8H-silicon carbide, uniaxial strain ∥ [11$\bar{2}$0]: +1.5% | optB88-vdW | direction-averaged hole mass m$_h$ (harmonic mean) 0.578 m_e [observed: SiC (6H, P63mc): hole mass = 1 m_e (p-type, Hall measurements)]
Mg3Zn5Te8 (Pm) | r2SCAN | direction-averaged hole mass m$_h$ (harmonic mean) 0.414 m_e
tungsten dichloride dioxide (Pmc2$_1$, No. 26), uniaxial strain ∥ [100]: -1% | r2SCAN+rVV10 (remark: doubtful) | direction-averaged hole mass m$_h$ (harmonic mean) 1.685 m_e
SrHgPI (Pmm2) | PBE (remark: doubtful) | direction-averaged hole mass m$_h$ (harmonic mean) 0.595 m_e
SnGe$_4$Te$_5$ (Cm, No. 8) | PBEsol (remark: doubtful: the gap is so narrow that the bands may be inverted) | direction-averaged hole mass m$_h$ (harmonic mean) 0.047 m_e
BAl3N2P2 (Pm) | PBE | direction-averaged hole mass m$_h$ (harmonic mean) 0.419 m_e | isotropic shear modulus μ (Hill approximation) 71.73 GPa | Hill-averaged Young's modulus 183.0 GPa | ν$_H$ 0.275 | v$_L$ (polycrystal) 9.032 km s⁻¹
sodium bismuth sulfide (R$\bar{3}$m, No. 166), (0001) in-plane biaxial strain of -1.6% | PBEsol (remark: doubtful) | direction-averaged hole mass m$_h$ (harmonic mean) 1.125 m_e
8H-zinc sulfide (P6$_3$mc, No. 186), (0001) in-plane biaxial strain of +0.8% | LDA | direction-averaged hole mass m$_h$ (harmonic mean) 0.389 m_e [observed: unstrained ZnS (phase not stated): hole mass = 0.59 m_e]